First-principles data

a-InGaZnO$_{4}$ (low density, 5.24 g/cc), O atom (bonded to 2 Ga and 1 Zn; 2.72 Å from the defect) at interstitial H (charge +1; as a hydroxyl; nearest metals In at 2.4 Å, In at 2.6 Å, Ga at 2.9 Å, Ga at 3.0 Å and Zn at 3.2 Å); DFT (r2SCAN) (remark: not checked against measurements; a learned potential made the glass; without the cell's charged background, about 0.2 eV higher per unit of positive charge; with the core hole its sign may differ); O 1s BE shift (initial state only) vs. mean O BE of the defect-free film: 0.07 eV; O 1s binding energy shift without final-state effects, relative to the same atom in the absence of the defect: 0.13 eV
zinc blende GeSi, Ge-site Br; DFT (r2SCAN); bromine Bader net charge at a total defect charge of +2: -0.53 e; bromine Bader net charge at a total defect charge of +1: -0.50 e; bromine Bader net charge at a total defect charge of 0: -0.53 e
NiSi (nickel monosilicide) (space group Pnma), structure type MnP, lattice parameters b < a < c, [110] tensile test under uniaxial stress conditions; DFT (PBEsol) (remark: the same calculation in r2SCAN missed its lab check; not well converged with the k-mesh, so an early peak may not be real); ideal tensile strength (first maximum of the true stress): 19.6 GPa
decomposition of *CCHCHCHC to *CHCHCHC and *C on N-modified Ru(0001) (N adatom coverage 3.9 nm⁻²), lateral cell area: 1.02 nm²; harmonic transition-state theory on optB88-vdW//rev-vdW-DF2 (remark: the same calculation in rev-vdW-DF2 missed its lab check on clean surfaces' barriers; the layer rearranges into a higher form than its reference, and a lower one may exist; the search may have missed a lower arrangement of the layer); decadic logarithm of the forward rate coefficient in s⁻¹ at 200 °C: -6.0; decadic logarithm of the forward rate coefficient in s⁻¹ at 300 °C: -2.6; decadic logarithm of the forward rate coefficient in s⁻¹ at 400 °C: -0.3; log10(k$_{rev}$/s⁻¹) at 300 °C, per site at unit coverages: 7.4
gaseous GeH2(NHMe2), name: (dimethylamine)dihydridogermanium; PBE0-D3(BJ)//ωB97X-D3(BJ) (remark: not checked against measurements); vertical ionization energy: 7.62 eV; adiabatic ionization energy (AIE): 7.00 eV; AEA to a weakly bound anionic complex of fragments: 0.25 eV; E(neutral) − E(anion) at the optimised anion geometry (weakly bound fragments): 1.43 eV
pristine copper (111) substrate, O atom (in CO; bonded to C) of reacted COS (split into CO (on Cu) and S (on Cu)), adsorbed at an areal density of 1.14/nm²; r2SCAN on r2SCAN+rVV10 geometries (remark: other products may be lower); Bader charge on O in the ground state: -1.06 e; final-state Bader charge of O, including the core-hole charge: -0.72 e; adsorbate Bader electron gain in the core-hole state (overstates charge transfer): 1.00
N_O in a stack of (010)-oriented m-HfO$_{2}$ between (110)-oriented W electrodes, distance to the outermost electrode plane 1.5 Å, interface 1, neighbours: 1 Hf, 2 W, sheet density 9.4×10¹³ cm⁻²; hybrid DFT (HSE06) (remark: one site in one model; the defect moves or rebonds away from this site); electron transfer to the electrode from the defect (QTAIM/Bader), number of electrons: -0.38; Bader charge of the N atom: -1.72 e
single Ta atom on freestanding 1H-NbS$_{2}$ monolayer with one S vacancy in the top S layer; r2SCAN+rVV10 on rev-vdW-DF2 geometries (remark: this method missed its lab check; noisy, as this method makes the sheet falsely magnetic); maximum binding energy over all sites, relative to the free atom (positive = bound): 7.32 eV; E$_{TS}$ − E$_{free}$ atom for penetration through the sheet: -5.47 eV; relative energy of the deepest site (zero: adatom on pristine sheet): 0.10 eV; saddle-point energy for permeation through the sheet, relative to an adatom on the pristine sheet: 1.96 eV